First-principles data

orthorhombic MoO3(100)/monoclinic VS4(11-1) junction by r2SCAN+rVV10 -> work of separation 0.218 J m⁻², d_min (film–substrate) 2.85 Å, interface dipole barrier 1.46 eV